{"formula": "F at the fcc Cu Σ17(410)[001] symmetric tilt grain boundary", "case": "one solute atom per 0.79 nm²", "xc": "RPBE", "remark": "the same calculation in r2SCAN missed its lab check", "segregation energy at the preferred site with respect to the substitutional position in bulk Cu (negative = exothermic) [eV]": -1.00}